Simulation summary

r²SCAN run on LaInO3 (P63cm) finished: elastic constant C11 = 198 GPa, elastic constant C12 = 99.4 GPa, elastic constant C13 = 114 GPa, elastic constant C33 = 212 GPa, elastic constant C44 = 62.9 GPa
HSE06 run on KSr2NpBr8 (P2/m) finished: calculated bandgap energy = 3.8 eV
r²SCAN+rVV10 run on K₄Y₃NpS₈ (R3̄m) finished: energy separation between the spin-up and spin-down valence band maxima = 1.77 eV, fully spin-polarised energy range at the bottom of the conduction band = 0.13 eV
r²SCAN run on RuIrZn₆ (Pmm2) finished: mean interband ε″ (800–2500 nm) = 37